DFT results

Calculations on the point defect W_{Hf} in ferroelectric orthorhombic HfO2 (net spin 1 μB at charge -3 and 0 μB at charge -4) with HISS (remark: such values missed their lab check) yield a vertical photoionisation energy for electron release from charge state -4 of 2.01 eV and a photon energy of vertical emission on hole capture at charge -4, if radiative of 4.96 eV.
Calculations on the P_{Si}–Va_{Ge} center in zinc blende Si0.5Ge0.5 [F-43m, No. 216] (an ordered alloy, net spin 0 μB at charge -1 and 1 μB at charge -2) with HSE06 (remark: the same atoms are lower as another defect; such energies were too low in their lab check) yield a vertical photoionisation energy for electron release from charge state -2 of 0.20 eV and a photon energy of vertical emission on hole capture at charge -2, if radiative of 0.89 eV.
With r²SCAN, we obtain for interstitial H next to interstitial H in beta-Si3N4 [P63/m] (net spin 1 μB at charge -1 and 0 μB at charge -2, in a metastable form at charge -2) (remark: one charge is never the lowest (negative U); the pair isn't bound at some charges; such energies were too low in their lab check) a vertical photoionisation energy for electron release from charge state -2 of 2.19 eV and a photon energy of vertical emission on hole capture at charge -2, if radiative of 2.80 eV.
Calculations on the In_{Ge}–In_{Ge} center in Ge (net spin 1 μB at charge -1 and 0 μB at charge -2) with HSE06 (remark: the pair isn't bound at some charges; such energies were too low in their lab check) yield a vertical photoionisation energy for electron release from charge state -2 of 0.33 eV, a photon energy of vertical emission on hole capture at charge -2, if radiative of 0.46 eV and a vertical optical ionization energy, hole to the valence band, initial charge state -1 of 0.76 eV.
Calculations on the point defect Sn_{Zr} in baddeleyite (ZrO2) (net spin 0 μB at charge 0 and 1 μB at charge -1) with HISS (remark: one charge is never the lowest (negative U); such values missed their lab check) yield a vertical photoionisation energy for electron release from charge state -1 of 2.24 eV.
Calculations on Se on O's site in β-Ga2O3 [C2/m] (on the O site with 3 Ga neighbours at a mean 1.91 Å, net spin 1 μB at charge +3 and 0 μB at charge +2) with r²SCAN (remark: one charge is never the lowest (negative U); the host also self-traps holes; such energies were too low in their lab check) yield a vertical optical ionization energy, hole to the valence band, initial charge state +3 of 1.15 eV.
With r²SCAN, we obtain for the point defect C_{La} in hexagonal La2O3 [P-3m1, No. 164] (net spin 0 μB at charge +1 and 1 μB at charge 0) (remark: one charge is never the lowest (negative U); such energies were too low in their lab check) a vertical photoionisation energy for electron release from charge state 0 of 1.28 eV.
Calculations on the B_{C}–H_{i} center in 4H-SiC [P63mc, No. 186] (on the quasi-cubic site of C, net spin 1 μB at charge -1 and 0 μB at charge -2) with HSE06 (remark: one charge is never the lowest (negative U); the pair isn't bound at some charges; such energies were too low in their lab check) yield a vertical photoionisation energy for electron release from charge state -2 of 1.82 eV and a photon energy of vertical emission on hole capture at charge -2, if radiative of 1.32 eV.
With DD-r2SCAN, we obtain for interstitial H in CaF2 [Fm-3m] (net spin 0 μB at charge +1 and 1 μB at charge 0) (remark: one charge is never the lowest (negative U); such values missed their lab check) a vertical photoionisation energy for electron release from charge state 0 of 11.00 eV and a photon energy of vertical emission on hole capture at charge 0, if radiative of 1.77 eV.
With DD-r2SCAN, we obtain for the point defect F_{O} in θ-Al2O3 [C2/m, No. 12] (on the O site with 3 Al neighbours at a mean 1.79 Å, net spin 0 μB at charge +1 and 1 μB at charge 0, in a metastable form at charge +1) (remark: one charge is never the lowest (negative U); such values missed their lab check) a vertical photoionisation energy for electron release from charge state 0 of 4.40 eV and a photon energy of vertical emission on hole capture at charge 0, if radiative of 4.25 eV.
Calculations on the point defect Fe_{Ti} in rutile (TiO2) (net spin 5 μB at charge -1 and 4 μB at charge -2) with r²SCAN (remark: depends on the cell's size; such energies were too low in their lab check) yield a vertical photoionisation energy for electron release from charge state -2 of 0.85 eV.